With PBEsol, we obtain for Fe4Pd3Ni (space group C2/m) a B$_0$ of 197 GPa.
With PET-OMat-S (machine-learned potential), we obtain for Cd3Zn3Te4Se2 (space group Cm) a B$_0$ of 40 GPa.
With r²SCAN, we obtain for PtFe$_3$N (space group Pm$\bar{3}$m) a B$_0$ of 219 GPa.
Calculations on Sn$_2$AuAgSc$_2$S$_8$ (space group Imm2) with MACE-MPA-0+D3(BJ) (machine-learned potential) yield a B$_0$ of 85 GPa.